Calculated properties

1. K on AlP(110): r²SCAN interfacial energy 0.380 J m⁻²